DFT results

ZnSnSeTe in P-6m2 by r²SCAN+D3(BJ) -> calculated min. direct gap 0.733 eV
PbSiC2 in P3m1, at the lattice parameters of SnSiC2 by PBE -> calculated min. direct gap 1.129 eV